{"formula": "Cr₃BeSiB₄", "sg": "Imm2, #44", "xc": "DFT-PBEsol", "energy of formation [eV/atom]": -0.5}
{"formula": "Mg3As2", "sg": "I41/acd", "experimental value": "Mg3As2 (cubic, Ia-3): formation enthalpy -0.873 eV/atom", "xc": "r2SCAN+rVV10", "energy of formation [eV/atom]": -0.8}
{"formula": "Zn4In15GaO4N16", "sg": "P1", "xc": "r2SCAN+rVV10", "energy of formation [eV/atom]": -0.5}
{"formula": "Sc₃Zr₃CoIn₂", "sg": "P6̄2m, #189", "xc": "DFT-PBEsol", "energy of formation [eV/atom]": -0.4}
{"formula": "CsZnP", "sg": "I4/mmm, #139", "xc": "DFT-HSE06", "energy of formation [eV/atom]": -0.4}
{"formula": "ScAsS", "sg": "P3m1", "xc": "DFT-r2SCAN", "energy of formation [eV/atom]": -1.5}
{"formula": "PtSiP₄", "sg": "P2₁/c, #14", "xc": "DFT-r2SCAN", "energy of formation [eV/atom]": -0.5}
{"formula": "Ta₂O₃N", "sg": "Pn3̄m, #224", "xc": "DFT-PBEsol", "energy of formation [eV/atom]": -2.1}